Simulation summary

formula & system & theory & remark & result \\
\hline
a-Si3N4 slab terminated by NH2 (4.3 nm⁻²) and NH (4.3 nm⁻²) & reaction [C5H7O2]* + Ru(dmbd)(CO)3 → [C5H7O2]Ru(dmbd)(CO)2* + CO (Ru(dmbd)(CO)3 = tricarbonyl(2,3-dimethylbutadiene)ruthenium) at a full inhibitor layer of acetylacetone (enol) (bound by Hacac + NH2* → C5H7O2* + NH3; 3.4 per nm²), less one molecule per cell,, 10 Pa gas pressure, 1.16 nm² cell & transition-state theory on r2SCAN+rVV10 & not checked against measurements; an unconfirmed saddle; its edge-sharing tetrahedra may be unusually reactive; one patch of a glass that a learned potential made; the slab has a lower form; with estimated vibrations & log10 of the net rate per site in s⁻¹ at 150 °C, ignoring competing reactions -13.9; log10 of the net rate per site in s⁻¹ at 250 °C, ignoring competing reactions -11.3; log10 of the net rate per site in s⁻¹ at 350 °C, ignoring competing reactions -9.6 \\
amorphous SiO2 with 4.1 OH per nm² & reaction CF3C2H4SH → C3H4F3S* + H* (by S-H scission, opening one of the surface's Si-O bonds), 1.45 nm² cell, gas at 10 Pa & transition-state theory on optB88-vdW//r2SCAN+rVV10 & r2SCAN+rVV10 missed its lab check on sticking probabilities; a lower path may exist; one patch of a glass that a learned potential made; the product can fall back, so it assumes a further step that takes 1 s; the slab has a lower form; with estimated vibrations & log10 of the net rate per site in s⁻¹ at 150 °C, ignoring competing reactions -9.3; log10 of the net rate per site in s⁻¹ at 250 °C, ignoring competing reactions -9.7; log10 of the net rate per site in s⁻¹ at 350 °C, ignoring competing reactions -10.4; log10 of the net rate per site in s⁻¹ at 450 °C, ignoring competing reactions -10.9 \\
amorphous TiO2 with 4.1 OH per nm² & reaction O-[C3H9Si]* + HfCl4 → O-HfCl3* + [C3H9Si]Cl at a full inhibitor layer of (dimethylamino)trimethylsilane (bound by SiMe3(NMe2) + H* → SiC3H9* + C2H7N; 3.4 per nm²), less one molecule per cell,, 1.46 nm² cell, gas at 10 Pa & transition-state theory on r2SCAN+rVV10 & not checked against measurements; one patch of a glass that a learned potential made; with estimated vibrations & log10 of the net rate per site in s⁻¹ at 150 °C, ignoring competing reactions -8.4; log10 of the net rate per site in s⁻¹ at 250 °C, ignoring competing reactions -4.3; log10 of the net rate per site in s⁻¹ at 350 °C, ignoring competing reactions -1.7 \\
Ru (0001), bare & reaction Hf(NMe2)4 → C8H23HfN4* + H* (by C-H scission; Hf(NMe2)4 = tetrakis(dimethylamido)hafnium) at a full inhibitor layer of benzaldehyde (bound by benzaldehyde → C7H5O* + ½ H2; 2.5 per nm²), 10 Pa gas pressure, 1.57 nm² cell & transition-state theory on rev-vdW-DF2//r2SCAN+rVV10 & not checked against measurements; assumes that the H is carried off; the inhibitors move aside, over an unknown barrier; with estimated vibrations & log10 of the net rate per site in s⁻¹ at 150 °C, ignoring competing reactions -1.8; log10 of the net rate per site in s⁻¹ at 250 °C, ignoring competing reactions -2.7; log10 of the net rate per site in s⁻¹ at 350 °C, ignoring competing reactions -3.3 \\
amorphous Al2O3 with 7.2 OH per nm² & reaction O-H* + MoO2Cl2 → O-MoO2Cl* + HCl at a full inhibitor layer of methanethiol (bound by MeSH + OH* → CH3S* + H2O; 4.5 per nm²), 1.11 nm² cell, gas at 10 Pa & transition-state theory on optB88-vdW//r2SCAN+rVV10 & not checked against measurements; one patch of a glass that a learned potential made; the slab has a lower form; with estimated vibrations & log10 of the net rate per site in s⁻¹ at 250 °C, ignoring competing reactions -3.9; log10 of the net rate per site in s⁻¹ at 400 °C, ignoring competing reactions -3.1; log10 of the net rate per site in s⁻¹ at 550 °C, ignoring competing reactions -2.5 \\
bare Cu(111) & reaction MoCl5 → MoCl5* (between the inhibitors) at a full inhibitor layer of butanethiol (bound by BuSH → C4H9S* + ½ H2; 6.1 per nm²), less one molecule per cell,, 1.48 nm² cell, gas at 10 Pa & transition-state theory on optB88-vdW//r2SCAN+rVV10 & not checked against measurements; each molecule is taken to wait as the bound ion; from a constrained structure, not a true saddle; the adsorbed precursor is ionized, so this holds only at about one per cell; the product can fall back, so it assumes a further step that takes 1 s; the top may be a constrained point on the way into the layer; with estimated vibrations & log10 of the net rate per site in s⁻¹ at 250 °C, ignoring competing reactions -3.9; log10 of the net rate per site in s⁻¹ at 400 °C, ignoring competing reactions -4.6; log10 of the net rate per site in s⁻¹ at 550 °C, ignoring competing reactions -6.2 \\
amorphous HfO2 with 6.7 OH per nm² & reaction O-H* + SiMe3(OMe) → O-SiMe3* + MeOH (SiMe3(OMe) = methoxytrimethylsilane), 1.19 nm² cell, gas at 10 Pa & transition-state theory on r2SCAN+rVV10 & this method missed its lab check on sticking probabilities; one patch of a glass that a learned potential made & log10 of the net rate per site in s⁻¹ at 150 °C, ignoring competing reactions -1.1; log10 of the net rate per site in s⁻¹ at 250 °C, ignoring competing reactions -1.4; log10 of the net rate per site in s⁻¹ at 350 °C, ignoring competing reactions -1.6; log10 of the net rate per site in s⁻¹ at 450 °C, ignoring competing reactions -1.8 \\
Si0.5Ge0.5(100)-(2×1) slab with one H adsorbed on each atom of the surface dimers & reaction Ge-H* + Ge2H6 → Ge-GeH3* + GeH4, 10 Pa gas pressure, 1.22 nm² cell & transition-state theory on optB88-vdW//r2SCAN+rVV10 & r2SCAN+rVV10 missed its lab check on sticking probabilities; one random arrangement of the alloy; with estimated vibrations & log10 of the net rate per site in s⁻¹ at 150 °C, ignoring competing reactions -18.1; log10 of the net rate per site in s⁻¹ at 250 °C, ignoring competing reactions -14.5; log10 of the net rate per site in s⁻¹ at 350 °C, ignoring competing reactions -12.1; log10 of the net rate per site in s⁻¹ at 450 °C, ignoring competing reactions -10.3 \\
Mo (110), bare & reaction MoO2Cl2 → MoO2Cl2* (between the inhibitors) at a full inhibitor layer of ethanethiol (bound by EtSH → C2H5S* + ½ H2; 5.9 per nm²), 10 Pa gas pressure, 1.54 nm² cell & transition-state theory on r2SCAN+rVV10 & not checked against measurements; from a constrained structure, not a true saddle; the adsorbed precursor is ionized, so this holds only at about one per cell; the inhibitors move aside, over an unknown barrier; the top may be a constrained point on the way into the layer; with estimated vibrations & log10 of the net rate per site in s⁻¹ at 250 °C, ignoring competing reactions 2.7; log10 of the net rate per site in s⁻¹ at 400 °C, ignoring competing reactions 2.0; log10 of the net rate per site in s⁻¹ at 550 °C, ignoring competing reactions 1.6 \\
bare TiN(100) & reaction [C4H9O3P]H* + MoCl5 → [C4H9O3P]MoCl4* + HCl at a full inhibitor layer of butylphosphonic acid (bound by BuPO3H2 → PC4H10O3* + ½ H2; 5.6 per nm²), less one molecule per cell,, 1.78 nm² cell, gas at 10 Pa & transition-state theory on optB88-vdW//r2SCAN+rVV10 & not checked against measurements; an unconfirmed saddle; each molecule is taken to wait as the bound ion; other bonds change too; the adsorbed precursor is ionized, so this holds only at about one per cell; the separated products may be too high; with estimated vibrations & log10 of the net rate per site in s⁻¹ at 250 °C, ignoring competing reactions -0.7; log10 of the net rate per site in s⁻¹ at 400 °C, ignoring competing reactions 0.0; log10 of the net rate per site in s⁻¹ at 550 °C, ignoring competing reactions -0.4 \\
Cu2O(100) with 5.6 bridging OH per nm² (a model of copper's native oxide) & reaction C3H9Si* + H2O → C3H10OSi + H* at a full inhibitor layer of (dimethylamino)trimethylsilane (bound by SiMe3(NMe2) + H* → SiC3H9* + C2H7N; 2.8 per nm²), 1.43 nm² cell, gas at 10 Pa & transition-state theory on r2SCAN+rVV10 & this method missed its lab check on layers' densities and losses; with estimated vibrations & log10 of the net rate per site in s⁻¹ at 150 °C, ignoring competing reactions -11.0; log10 of the net rate per site in s⁻¹ at 250 °C, ignoring competing reactions -8.3; log10 of the net rate per site in s⁻¹ at 350 °C, ignoring competing reactions -6.4; log10 of the net rate per site in s⁻¹ at 450 °C, ignoring competing reactions -5.0 \\
W (110), bare & reaction MoOCl4 → MoOCl3* + Cl* at a full inhibitor layer of aniline (bound by aniline → C6H6N* + ½ H2; 2.0 per nm²), less one molecule per cell,, 10 Pa gas pressure, 1.48 nm² cell & transition-state theory on rev-vdW-DF2//r2SCAN+rVV10 & not checked against measurements; the product can fall back, so it assumes a further step that takes 1 s; with estimated vibrations & log10 of the net rate per site in s⁻¹ at 250 °C, ignoring competing reactions 3.6; log10 of the net rate per site in s⁻¹ at 400 °C, ignoring competing reactions 2.9; log10 of the net rate per site in s⁻¹ at 550 °C, ignoring competing reactions 2.4 \\